InGaZnO4 (amorphous, quench rate = 3 K/ps), O atom (bonded to 3 In and 1 Zn at 1.90 to 2.45 Å), quenched, defect-free, sample ID 7 by HSE06 on r2SCAN geometries (remark: such values missed their lab check; a learned potential made the glass) → oxygen-17 quadrupolar coupling C_Q 3.05 MHz